DFT results

With transition-state theory on rev-vdW-DF2//r²SCAN+rVV10, we obtain for the reaction [C3H3N2]* + Ru(tmm)(CO)3 → [C3H3N2]Ru(tmm)(CO)2* + CO (Ru(tmm)(CO)3 = tricarbonyl(trimethylenemethane)ruthenium) at a full inhibitor layer of imidazole (bound by imidazole → C3H3N2* + ½ H2; 3.9 per nm²) on clean (100) surface of TiN (at a gas pressure of 10 Pa, in a 1.78 nm² simulation cell) (remark: not checked against measurements; a higher saddle may lie on the way; from a constrained structure, not a true saddle; its electronic state is in doubt; other bonds change too; the top may be a constrained point on the way into the layer; with estimated vibrations) a log10 of the net rate per site in s⁻¹ at 150 °C, ignoring competing reactions of -13.6, a log10 of the net rate per site in s⁻¹ at 250 °C, ignoring competing reactions of -11.5 and a log10 of the net rate per site in s⁻¹ at 350 °C, ignoring competing reactions of -10.0.
With transition-state theory on optB88-vdW//r²SCAN+rVV10, we obtain for the reaction O-[C6H12BO2]* + HfCl4 → O-HfCl3* + [C6H12BO2]Cl at a full inhibitor layer of pinacolborane (bound by HBpin + H* → BC6H12O2* + H2; 3.3 per nm²), less one molecule per cell, on amorphous HfO2 with 6.7 OH per nm² (1.19 nm² cell, gas at 10 Pa) (remark: not checked against measurements; one patch of a glass that a learned potential made; with estimated vibrations) a log10 of the net rate per site in s⁻¹ at 150 °C, ignoring competing reactions of -5.7, a log10 of the net rate per site in s⁻¹ at 250 °C, ignoring competing reactions of -4.7 and a log10 of the net rate per site in s⁻¹ at 350 °C, ignoring competing reactions of -4.0.
With transition-state theory on HSE06-D3(BJ)//r²SCAN+rVV10, we obtain for the reaction Cl* + Hf(MeCp)2Me(OMe) → OMe* + Hf(MeCp)2MeCl (Hf(MeCp)2Me(OMe) = methoxo(methyl)bis(methylcyclopentadienyl)hafnium) on Cl-terminated α-cristobalite SiO2(101) (4.9 Cl/nm²) (at a gas pressure of 10 Pa, in a 1.63 nm² simulation cell) (remark: r2SCAN+rVV10 missed its lab check on sticking probabilities; a higher saddle may lie on the way; an unconfirmed saddle; from a constrained structure, not a true saddle) a log10 of the net rate per site in s⁻¹ at 150 °C, ignoring competing reactions of -7.7, a log10 of the net rate per site in s⁻¹ at 250 °C, ignoring competing reactions of -7.0, a log10 of the net rate per site in s⁻¹ at 350 °C, ignoring competing reactions of -6.6 and a log10 of the net rate per site in s⁻¹ at 450 °C, ignoring competing reactions of -6.2.
Calculations on the reaction [C6H6N]* + Ta(NMe2)5 → NMe2* + [C6H6N]Ta(NMe2)4 (Ta(NMe2)5 = pentakis(dimethylamido)tantalum) at a full inhibitor layer of aniline (bound by aniline → C6H6N* + ½ H2; 5.4 per nm²), less one molecule per cell, on Cu(111) (clean surface) (at a gas pressure of 10 Pa, in a 1.48 nm² simulation cell) with transition-state theory on rev-vdW-DF2//r²SCAN+rVV10 (remark: not checked against measurements; a surface atom is drawn up, over an unknown barrier; an inhibitor lifts off the surface, over an unknown barrier; from a constrained structure, not a true saddle; the products lie above the transition state; with estimated vibrations) yield a log10 of the net rate per site in s⁻¹ at 150 °C, ignoring competing reactions of -17.1, a log10 of the net rate per site in s⁻¹ at 250 °C, ignoring competing reactions of -13.9 and a log10 of the net rate per site in s⁻¹ at 350 °C, ignoring competing reactions of -11.8.